PBEsol ΔSCF on r2SCAN+rVV10 geometries gives an Al atom (in C2H5Al; bonded to 2 C, and to 3 Ta of the surface) of reacted AlMe2Cl (split into C2H5Al (on Ta), H (on Ta) and Cl (on Ta)) on adsorbate-free Ta(110) (coverage 0.81 per nm²) (remark: not checked against measurements; other products may be lower) an Al 2p3/2 CLS (reference: Al bonded to 2 C and Cl in AlMe2Cl gas, WF of the adsorbate-free surface added) of -2.95 eV. r²SCAN predicts that a Zn atom (bonded to 3 O at 1.90 to 1.94 Å) in amorphous Ga-Zn-O with Ga:Zn = 2:1 (defect-free, quenched sample 3) (remark: such values missed their lab check; a learned potential made the glass) has a zinc-67 quadrupolar coupling C_Q of 48.9 MHz and a ηQ of 0.34. r2SCAN on HSE06 geometries gives N on O's site next to N on O's site in MgO (Fm-3m) (charge +1, spin 1/2, about D2h symmetry, nucleus: Mg with 4 O at 1.95 to 2.20 Å and 2 N at 1.97 Å, 1.97 Å from the atom with the most spin, mean of 2 alike) (remark: this charge is never the stable one; the isotropic part lacks core polarization) an A_iso(²⁵Mg) of 2.24 MHz and a b(²⁵Mg) = (A∥ − a)/2 of -0.25 MHz. transition-state theory on RPBE predicts that a single Pb adatom on the Fe(100) surface (remark: the same calculation in r2SCAN+rVV10 missed its lab check on barriers; the prefactor is assumed, and may be tenfold off) has a rate constant kex(25 °C) per path for exchange with a surface atom of 0.10 s⁻¹, a rate constant kex(100 °C) per path for exchange with a surface atom of 51 s⁻¹, a rate constant kex(250 °C) per path for exchange with a surface atom of 61000 s⁻¹ and a rate constant kex(400 °C) per path for exchange with a surface atom of 3e+06 s⁻¹. rev-vdW-DF2//r2SCAN+rVV10 predicts that the etch step *Ir + *OH + HF(g) → *Ir-F + H2O(g) (HF turning OH into H2O; once the site has reacted with 1 HF) on clean IrO₂(110) slab (1.20 nm² cell) (remark: not checked against measurements) has a ΔE_ads before reaction (negative if bound) of -0.98 eV and a reaction energy from the separated reactants to the separated products, at the best site found of 0.52 eV. HSE06 on r2SCAN geometries predicts that an O atom (bonded to 1 In and 3 Ga at 1.89 to 2.21 Å) in amorphous In-Ga-Zn oxide (In:Ga:Zn = 1:3:2) (defect-free, quenched sample 6) (remark: such values missed their lab check; a learned potential made the glass; the sign means little, as η is near 1) has a ¹⁷O quadrupole coupling constant (C_Q) of 3.66 MHz. RPBE gives iron at the coincidence interface joining Ru(0001) to β-Si₃N₄(0001) (one solute atom per 1.58 nm², matched at 25:3 surface cells, rotated by 30°, Si3N4 strained by 2.6% and 2.6%) (remark: not checked against measurements; an idealized interface, with no sites tried inside the Si3N4) a solute binding energy at the most stable site relative to a substitutional site in bulk Ru, negative if bound of -0.48 eV. RPBE on r2SCAN geometries gives an added Bi atom in a-Ru₇₂B₂₈ (relaxed from the largest voids, mean over sites) (remark: not checked against measurements; a learned potential made the glass) a solution energy with bulk bismuth as the reference state of 2.48 eV. PBEsol with a finer k-mesh on r2SCAN+rVV10 geometries gives a ferroelectric Pca2_1 ZrO₂(111) film sandwiched between Ru(0001) electrodes under short-circuit conditions (6 cation planes thick, hcp Ru strained to fit the film, abrupt single-domain model, polarization counted from cubic fluorite, with 1/2 O removed for each outermost cation at its top interface, polarized away from the top interface) (remark: not checked against measurements; includes any change in the interface's reconstruction) an uncorrected energy cost of removing oxygen from the stoichiometric interface, with O₂ at 0 K as reference of 3.62 eV per O removed. r²SCAN gives oxygen-vacancy–hydrogen complex near the interface of an amorphous La₂O₃ film on amorphous SiO₂ (0.5 Å into the amorphous La2O3 from interface 1) (remark: one site in one model; the glass itself may hold the carrier; includes a wider rearrangement of the stack; the same calculation in HSE06 missed its lab check) a (+1/-1) charge transition level above the a-La₂O₃ VBM of 2.99 eV. HSE06//r2SCAN+rVV10 gives the removal of one surface atom as AlF3(g) on initially bare α-Al2O3(1-102), after replacing 8.2 O per nm² by 2 F each (1.22 nm² cell) (remark: not checked against measurements; a rebuilt layer, which a real surface needn't reach; an upper bound) an E_removal (easiest site found, any ligands from the surface) of 3.20 eV. r²SCAN gives interstitial Ni in InAl3P4 (P-43m) (an ordered alloy) a closest nickel–phosphorus distance, charge state +2 of 2.30 Å.